Task: estimate the PET-OMAD corrected by PBEsol, by classical dynamics result for Na₇O₂(PO₄) [Cm, No. 8] (element: Na, temperature: 600, vacancies: 2) (remark: from simulated cells that differ widely).
Answer: log10 of Na's tracer diffusion coefficient (or its upper limit) at 600 K with 2% of its sites empty, in dynamics under a potential corrected by DFT -5.85 cm²/s, log10 of Na's ionic conductivity (or its upper limit) at 600 K with 2% of its sites empty, in dynamics under a potential corrected by DFT -0.73 S/cm and activation energy of Na's diffusion with 2% of its sites empty, in dynamics under a potential corrected by DFT 0.28 eV